DFT results

Q: What does r2SCAN+SOC give for YSc2Te4(001) [C2/m] (12.8 Å film) (remark: doubtful: it includes the strain energy of another functional's geometry)?
A: The surface energy σ is 0.92 J m⁻².

Task: estimate the DFT-HSE06 result for the (100) surface of Pb5SSe2Te2 [I4mm] (9.3 Å film).
Answer: mean distance to the closest neighbouring atom 2.894 Å, separation of the film's two opposite outermost atomic planes 6.419 Å and smallest interatomic separation 2.682 Å